When orthorhombic LaScO3 in Pnma (-0.8% biaxial strain in the (001) plane) is calculated with r2SCAN+SOC, the energy relative to the unstrained structure is 1.476 meV per atom and the mean in-plane stress (negative in compression) is -2.241 GPa.
When double perovskite strontium aluminum tantalate (uniaxial [001] strain of +2.4%) is calculated with r2SCAN, the energy relative to the unstrained structure is 4.968 meV per atom and the uniaxial tensile stress (negative in compression) is 5.402 GPa.
We ran MACE-MPA-0 (machine-learned potential) on zincite (zinc oxide) (biaxial ε<sub>∥</sub> = +1.2%, (10-10) plane) and found that its energy relative to the unstrained structure is 1.981 meV per atom and its mean in-plane stress (negative in compression) is 2.131 GPa.
When MgRhZn in Amm2 (biaxial ε<sub>∥</sub> = +1%, (100) plane) is calculated with PET-OMAD-S (machine-learned potential), the energy relative to the unstrained structure is 2.004 meV per atom and the mean in-plane stress (negative in compression) is 2.186 GPa.
We ran r2SCAN on Ag2GeS3 in Cc (+1% biaxial strain in the (010) plane) and found that its energy relative to the unstrained structure is 1.023 meV per atom and its mean in-plane stress (negative in compression) is 0.736 GPa.
We ran PET-OMAD-S (machine-learned potential) on MoPt2-type Pt<sub>2</sub>W (uniaxial [100] strain of -2.25%) and found that its energy relative to the unstrained structure is 9.262 meV per atom and its uniaxial tensile stress (negative in compression) is -9.335 GPa.
When half-Heusler yttrium platinum antimonide (uniaxial [111] strain of -0.75%) is calculated with r2SCAN, the energy relative to the unstrained structure is 0.585 meV per atom and the uniaxial tensile stress (negative in compression) is -1.047 GPa.
When Mg<sub>3</sub>BN<sub>3</sub> (magnesium boron nitride) in P4/mmm (biaxial ε<sub>∥</sub> = +1.5%, (001) plane) is calculated with PET-OMat-S (machine-learned potential), the energy relative to the unstrained structure is 3.600 meV per atom and the mean in-plane stress (negative in compression) is 3.421 GPa.
We ran r2SCAN on BBe<sub>2</sub>F<sub>2</sub>FrO<sub>3</sub> in R32 (biaxial ε<sub>∥</sub> = -1%, (0001) plane) and found that its energy relative to the unstrained structure is 2.034 meV per atom and its mean in-plane stress (negative in compression) is -2.324 GPa.
When InAl2B2As5 in R3m (+2.25% shear strain between [11-20] and [0001]) is calculated with PBEsol, the energy relative to the unstrained structure is 1.132 meV per atom and the shear stress is 0.804 GPa.
We ran GAM on BaS2 in Immm (+2.4% biaxial strain in the (010) plane) and found that its energy relative to the unstrained structure is 5.399 meV per atom and its mean in-plane stress (negative in compression) is 1.131 GPa.
When AuInTe<sub>2</sub> in P1 (biaxial ε<sub>∥</sub> = +1.6%, (001) plane) is calculated with PBEsol, the energy relative to the unstrained structure is 2.663 meV per atom and the mean in-plane stress (negative in compression) is 0.867 GPa.
We ran r2SCAN+D3(BJ) on AlAsSiSe in P3m1 (+1% uniaxial strain along [11-20]) and found that its energy relative to the unstrained structure is 0.820 meV per atom and its uniaxial tensile stress (negative in compression) is 1.106 GPa.
When LiLuC2O6 in R-3 (+2.4% uniaxial strain along [0001]) is calculated with r2SCAN, the energy relative to the unstrained structure is 1.549 meV per atom and the uniaxial tensile stress (negative in compression) is 1.970 GPa.
We ran r2SCAN on MgO<sub>3</sub>Zn<sub>2</sub> in P3m1 (biaxial ε<sub>∥</sub> = +3%, (0001) plane) and found that its energy relative to the unstrained structure is 16.69 meV per atom and its mean in-plane stress (negative in compression) is 7.439 GPa.
When BN (boron nitride) in P-6m2 (uniaxial ε_[0001] = +1.5%, ε<sub>⊥</sub> = 0) is calculated with LDA, the energy relative to the unstrained structure is 0.044 meV per atom and the uniaxial tensile stress (negative in compression) is 0.417 GPa.